First-principles data

Crystal & Space group & Method & Result \\
\hline
Re2CrMoO12 & I4/mmm & PBEsol & mass per unit volume 5.759 g/cm3; average nearest-neighbour interatomic distance 1.833 Å; unit cell dimension a 5.251 Å; unit-cell parameter c 14.90 Å; Mo–neighbour distance averaged over the 6 closest atoms 1.909 Å; Cr–neighbour distance averaged over the 6 closest atoms 1.826 Å \\
Sb$_4$Se$_5$S & Cm & PBE+D3(BJ) & mass per unit volume 5.873 g/cm3; average nearest-neighbour interatomic distance 2.787 Å; unit cell dimension a 18.80 Å; length of lattice vector b 4.000 Å; unit-cell parameter c 6.926 Å; cell angle beta (conventional cell) 97.11 ° \\
Hf2TiSnO8 & P2 & PBE & mass per unit volume 6.596 g/cm3; average nearest-neighbour interatomic distance 2.019 Å; unit cell dimension a 5.584 Å; length of lattice vector b 5.589 Å; unit-cell parameter c 5.946 Å; cell angle beta (conventional cell) 117.9 ° \\
VTaTi$_2$Ge$_2$Si$_6$ & C2 & PBEsol & mass per unit volume 6.346 g/cm3; average nearest-neighbour interatomic distance 2.522 Å; unit cell dimension a 8.553 Å; length of lattice vector b 8.232 Å; unit-cell parameter c 4.767 Å; cell angle beta (conventional cell) 90.06 ° \\
SiGeO$_4$ & C222$_1$ & PBE & mass per unit volume 2.987 g/cm3; average nearest-neighbour interatomic distance 1.656 Å; unit cell dimension a 7.173 Å; length of lattice vector b 7.181 Å; unit-cell parameter c 7.110 Å; Si–neighbour distance averaged over the 4 closest atoms 1.636 Å \\
Si$_8$Ge$_3$C$_5$ & I$\bar{4}$m2 & PBEsol & mass per unit volume 3.812 g/cm3; average nearest-neighbour interatomic distance 2.004 Å; unit cell dimension a 6.663 Å; unit-cell parameter c 9.862 Å; C–neighbour distance averaged over the 4 closest atoms 1.968 Å; Ge–neighbour distance averaged over the 4 closest atoms 2.278 Å \\
Pb4Sn2S4TeSe & Amm2 & PBE & mass per unit volume 6.548 g/cm3; average nearest-neighbour interatomic distance 2.830 Å; unit cell dimension a 6.038 Å; length of lattice vector b 6.043 Å; unit-cell parameter c 19.48 Å; Te–neighbour distance averaged over the 5 closest atoms 3.137 Å \\
Sb$_2$PS$_2$ & C2/m & PBEsol & mass per unit volume 5.053 g/cm3; average nearest-neighbour interatomic distance 2.436 Å; unit cell dimension a 10.40 Å; length of lattice vector b 3.895 Å; unit-cell parameter c 12.02 Å; cell angle beta (conventional cell) 114.0 ° \\
FeCoPtNi9 & P3m1 & PBE & mass per unit volume 10.14 g/cm3; average nearest-neighbour interatomic distance 2.485 Å; unit cell dimension a 5.063 Å; unit-cell parameter c 6.183 Å; Fe–neighbour distance averaged over the 12 closest atoms 2.521 Å; Co–neighbour distance averaged over the 12 closest atoms 2.514 Å \\
CoCs$_2$S$_2$ & Ibam & PBE & mass per unit volume 3.975 g/cm3; average nearest-neighbour interatomic distance 2.794 Å; unit cell dimension a 7.381 Å; length of lattice vector b 13.93 Å; unit-cell parameter c 6.318 Å; Co–neighbour distance averaged over the 4 closest atoms 2.331 Å \\
CdMgCa$_3$O$_5$ & Imm2 & PBEsol & mass per unit volume 4.413 g/cm3; average nearest-neighbour interatomic distance 2.284 Å; unit cell dimension a 3.283 Å; length of lattice vector b 4.686 Å; unit-cell parameter c 16.48 Å; Mg–neighbour distance averaged over the 6 closest atoms 2.252 Å \\
Zn3CdO4 & Pm-3m & PBEsol & mass per unit volume 7.194 g/cm3; average nearest-neighbour interatomic distance 2.207 Å; unit cell dimension a 4.414 Å; Cd–neighbour distance averaged over the 6 closest atoms 2.207 Å; Zn–neighbour distance averaged over the 6 closest atoms 2.207 Å \\
BaPbSr2Hf4O12 & P4/mmm & r2SCAN & mass per unit volume 8.444 g/cm3; average nearest-neighbour interatomic distance 2.226 Å; unit cell dimension a 5.830 Å; unit-cell parameter c 8.249 Å; Ba–neighbour distance averaged over the 12 closest atoms 2.938 Å; Pb–neighbour distance averaged over the 12 closest atoms 2.939 Å \\
WTeS & Cm & rev-vdW-DF2 & mass per unit volume 8.596 g/cm3; average nearest-neighbour interatomic distance 2.520 Å; unit cell dimension a 5.771 Å; length of lattice vector b 9.972 Å; unit-cell parameter c 7.049 Å; cell angle beta (conventional cell) 101.1 ° \\
ZnMg$_5$Hg$_2$S$_4$Se$_4$ & P1 & PBE & mass per unit volume 4.221 g/cm3; average nearest-neighbour interatomic distance 2.486 Å; unit cell dimension a 7.200 Å; length of lattice vector b 8.305 Å; unit-cell parameter c 8.305 Å; Zn–neighbour distance averaged over the 4 closest atoms 2.436 Å \\
GaInAlScO$_6$ & R3 & PBEsol & mass per unit volume 5.544 g/cm3; average nearest-neighbour interatomic distance 1.952 Å; unit cell dimension a 5.122 Å; unit-cell parameter c 13.94 Å; Sc–neighbour distance averaged over the 6 closest atoms 2.115 Å; Al–neighbour distance averaged over the 6 closest atoms 1.933 Å \\
Si$_3$Ge$_3$N$_8$ & C2 & PBEsol & mass per unit volume 4.711 g/cm3; average nearest-neighbour interatomic distance 1.763 Å; unit cell dimension a 9.366 Å; length of lattice vector b 6.640 Å; unit-cell parameter c 6.576 Å; cell angle beta (conventional cell) 134.4 ° \\
PbSn$_2$Ge$_3$Si$_4$ & Pm & PBE & mass per unit volume 4.863 g/cm3; average nearest-neighbour interatomic distance 2.518 Å; unit cell dimension a 7.279 Å; length of lattice vector b 4.232 Å; unit-cell parameter c 17.34 Å; cell angle beta (conventional cell) 97.83 ° \\
AlAuPt$_{10}$AsP & Pmm2 & PBE & mass per unit volume 16.91 g/cm3; average nearest-neighbour interatomic distance 2.543 Å; unit cell dimension a 3.949 Å; length of lattice vector b 7.164 Å; unit-cell parameter c 7.917 Å; P–neighbour distance averaged over the 8 closest atoms 2.451 Å \\
BiTaK$_4$Sb$_2$O$_{12}$ & I4/mmm & PBE & mass per unit volume 6.011 g/cm3; average nearest-neighbour interatomic distance 2.177 Å; unit cell dimension a 5.772 Å; unit-cell parameter c 16.28 Å; Ta–neighbour distance averaged over the 6 closest atoms 1.994 Å; Bi–neighbour distance averaged over the 6 closest atoms 2.108 Å \\
W3MoTeSe7 & Pm & PBE+D3(BJ) & mass per unit volume 8.772 g/cm3; average nearest-neighbour interatomic distance 2.558 Å; unit cell dimension a 5.983 Å; length of lattice vector b 3.298 Å; unit-cell parameter c 12.75 Å; cell angle beta (conventional cell) 92.17 ° \\
Mg2Ge2As3P & C2 & PBE & mass per unit volume 3.768 g/cm3; average nearest-neighbour interatomic distance 2.455 Å; unit cell dimension a 12.58 Å; length of lattice vector b 5.988 Å; unit-cell parameter c 5.940 Å; cell angle beta (conventional cell) 117.7 ° \\
GaInAlAs$_3$ & P1 & PBEsol & mass per unit volume 4.939 g/cm3; average nearest-neighbour interatomic distance 2.479 Å; unit cell dimension a 7.100 Å; length of lattice vector b 7.105 Å; unit-cell parameter c 7.112 Å; In–neighbour distance averaged over the 4 closest atoms 2.623 Å \\
SnBi$_2$GeO$_7$ & Imma & PBE & mass per unit volume 8.229 g/cm3; average nearest-neighbour interatomic distance 2.067 Å; unit cell dimension a 7.437 Å; length of lattice vector b 7.441 Å; unit-cell parameter c 10.52 Å; Sn–neighbour distance averaged over the 6 closest atoms 2.095 Å \\
Cs$_4$H$_4$SeS$_3$O$_{16}$ & P1 & PBEsol & mass per unit volume 3.469 g/cm3; average nearest-neighbour interatomic distance 1.582 Å; unit cell dimension a 5.844 Å; length of lattice vector b 8.224 Å; unit-cell parameter c 9.996 Å; S–neighbour distance averaged over the 4 closest atoms 1.496 Å \\
ZnMgS$_2$ & P$\bar{4}$m2 & PBE & mass per unit volume 2.957 g/cm3; average nearest-neighbour interatomic distance 2.394 Å; Zn–neighbour distance averaged over the 4 closest atoms 2.376 Å; Mg–neighbour distance averaged over the 4 closest atoms 2.449 Å \\
NiCoPt$_6$Ge$_4$Si$_4$ & Cm & PBE & mass per unit volume 11.51 g/cm3; average nearest-neighbour interatomic distance 2.411 Å; unit cell dimension a 11.19 Å; length of lattice vector b 7.208 Å; unit-cell parameter c 8.234 Å; cell angle beta (conventional cell) 132.7 ° \\
Zn$_6$HgCdSe$_8$ & Cm & PBE & mass per unit volume 5.509 g/cm3; average nearest-neighbour interatomic distance 2.507 Å; unit cell dimension a 28.21 Å; length of lattice vector b 4.133 Å; unit-cell parameter c 7.148 Å; cell angle beta (conventional cell) 104.7 ° \\
Ga$_6$P$_5$N & Cm & PBEsol & mass per unit volume 4.395 g/cm3; average nearest-neighbour interatomic distance 2.119 Å; unit cell dimension a 6.424 Å; length of lattice vector b 11.18 Å; unit-cell parameter c 6.521 Å; cell angle beta (conventional cell) 108.7 ° \\
Cs2LaYZn2Te6 & C2/m & PBE & mass per unit volume 4.927 g/cm3; average nearest-neighbour interatomic distance 2.977 Å; unit cell dimension a 17.30 Å; length of lattice vector b 4.518 Å; unit-cell parameter c 11.99 Å; cell angle beta (conventional cell) 90.75 ° \\
In3GaN4 & P-43m & PBE & mass per unit volume 6.538 g/cm3; average nearest-neighbour interatomic distance 2.068 Å; unit cell dimension a 4.925 Å; In–neighbour distance averaged over the 4 closest atoms 2.180 Å; Ga–neighbour distance averaged over the 4 closest atoms 2.002 Å \\
SnZnHgSe$_4$ & I$\bar{4}$ & PBEsol & mass per unit volume 6.206 g/cm3; average nearest-neighbour interatomic distance 2.495 Å; unit cell dimension a 5.799 Å; unit-cell parameter c 11.15 Å; Se–neighbour distance averaged over the 3 closest atoms 2.556 Å \\